trigonal Pb5HgSe3Te3 (P3m1) | GFN1-xTB (tight binding) (remark: without LO-TO splitting) | ω_max(Γ): 191 cm-1
rhombohedral Sr2RuGa (R3m), pressurized to 4.5 GPa | PBEsol+DMFT | calculated electronic band gap: 0.0 eV
rhombohedral Ti2SnN (R3m) | PBEsol | bulk resistivity at room temperature: 21 micro-ohm cm
triclinic CuHg2GaSe2S2 (P1) | vdW-DF-cx | E_f: -0.4 eV atom⁻¹
triclinic CuAl7 (P-1) | PET-OMAD-S (machine-learned potential) | average volume per atom: 15 A^3/atom
tetragonal LaAgAu2 (I4/mmm), at the lattice parameters of LaRhAu2 | r2SCAN+SOC | calculated electronic band gap: 0.0 eV
orthorhombic Zr2TiHfO8 (Imm2) | PBEsol | compression modulus: 217 GPa
hexagonal Ta6BSi2 (P-62m) | PBEsol | E_f: -0.5 eV atom⁻¹